Simulation summary

According to r²SCAN, CaP3 in C2/m, #12 has a G of 27.9 GPa, a Young's modulus of 71.9 GPa, a Poisson ratio (ν) of 0.29, a density ρ of 2.71 g/cm^3, a bulk modulus B of 55.6 GPa and an elastic anisotropy index Aᵁ of 3.6.

At the r²SCAN level, Ti6C3O2N in C2/m shows a G of 171 GPa, a Young's modulus of 419 GPa, a Poisson ratio (ν) of 0.22, a density ρ of 5.15 g/cm^3, a bulk modulus B of 253 GPa and an elastic anisotropy index Aᵁ of 0.01.

At the r²SCAN level, Sr2YPt4Zn3 in P-4m2 shows a G of 26.6 GPa, a Young's modulus of 72.5 GPa, a Poisson ratio (ν) of 0.36, a density ρ of 9.81 g/cm^3, a bulk modulus B of 86.8 GPa and an elastic anisotropy index Aᵁ of 0.24.

According to r²SCAN, PtCrO4 in I41md, #109 has a G of 97.4 GPa, a Young's modulus of 259 GPa, a Poisson ratio (ν) of 0.33, a density ρ of 8.46 g/cm^3, a bulk modulus B of 251 GPa and an elastic anisotropy index Aᵁ of 3.5.

According to r²SCAN, FePt3Al in C2/c has a G of 71.4 GPa, a Young's modulus of 193 GPa, a Poisson ratio (ν) of 0.35, a density ρ of 15.3 g/cm^3, a bulk modulus B of 215 GPa and an elastic anisotropy index Aᵁ of 1.1.

At the r²SCAN level, CaAu2Sn2 in C2/m, #12 shows a G of 19.2 GPa, a Young's modulus of 52.9 GPa, a Poisson ratio (ν) of 0.38, a density ρ of 9.12 g/cm^3, a bulk modulus B of 69.8 GPa and an elastic anisotropy index Aᵁ of 1.4.

At the r²SCAN level, ilmenite ZnSnO3 shows a G of 47.9 GPa, a Young's modulus of 131 GPa, a Poisson ratio (ν) of 0.37, a density ρ of 6.76 g/cm^3, a bulk modulus B of 166 GPa and an elastic anisotropy index Aᵁ of 3.4.

At the r²SCAN level, CaY2Sn9 in P4/mmm, #123 shows a G of 21.0 GPa, a Young's modulus of 56.1 GPa, a Poisson ratio (ν) of 0.34, a density ρ of 6.81 g/cm^3, a bulk modulus B of 57.7 GPa and an elastic anisotropy index Aᵁ of 0.94.

According to r²SCAN, CaAg4Al in Cmmm has a G of 30.3 GPa, a Young's modulus of 80.5 GPa, a Poisson ratio (ν) of 0.33, a density ρ of 6.88 g/cm^3, a bulk modulus B of 77.2 GPa and an elastic anisotropy index Aᵁ of 0.13.

At the r²SCAN level, Ca2BiSbO6 in R-3, #148 shows a G of 62.3 GPa, a Young's modulus of 161 GPa, a Poisson ratio (ν) of 0.29, a density ρ of 5.98 g/cm^3, a bulk modulus B of 128 GPa and an elastic anisotropy index Aᵁ of 0.40.

At the r2SCAN+U level, BaMo2O2(P2O7)2 in P21/c, #14 shows a G of 40.6 GPa, a Young's modulus of 102 GPa, a Poisson ratio (ν) of 0.26, a density ρ of 3.84 g/cm^3, a bulk modulus B of 61.4 GPa and an elastic anisotropy index Aᵁ of 1.4.

At the r²SCAN level, langasite-type Ba3Ga2Ge4O14 shows a G of 52.7 GPa, a Young's modulus of 137 GPa, a Poisson ratio (ν) of 0.29, a density ρ of 5.50 g/cm^3, a bulk modulus B of 111 GPa and an elastic anisotropy index Aᵁ of 0.24.